Simulation summary

Ir_6 on fully CH3-terminated Si(111) (one CH3 on each top Si atom), lowest form found, unreacted with the surface by GGA-PBEsol (remark: the same calculation in r2SCAN+rVV10 missed its lab check; may include a change of the surface itself; a larger cell may hold a lower, longer shape; rests on an intact structure that is metastable against reacting with the surface; a cluster changed between flat and heaped in this method; the flat form isn't level) → energy per metal atom referenced to the bulk phase of the metal 3.42 eV, energy released per atom on forming the adsorbed cluster from free gas-phase atoms (positive if exothermic) 4.95 eV, energy required to break up into separate 4- and 2-atom clusters on the surface 5.58 eV, energy required to break up into separate 3- and 3-atom clusters on the surface 6.18 eV